DFT results

When Se substituting for Te (site 4 of 6) in Ge3Bi2Te6 in Cm (1 in 18) is calculated with HSE06 (remark: doubtful: it includes the strain energy of another functional's geometry), the ΔE<sub>sub</sub> is -0.27 eV.